When Y6NiIn2 in P-62m is calculated with rev-vdW-DF2, the density of states within about 0.4 eV of the Fermi level is 1.334 states/eV per atom.